{"compound": "Rb₃ZnSbSe", "space_group": "R3m, no. 160", "method": "r2SCAN meta-GGA", "V/N [A^3/atom]": 43.2}
{"compound": "Th₄AgAs₃", "space_group": "Pm3̄m, no. 221", "method": "HSE06 hybrid DFT", "computed E_g [eV]": 0.00}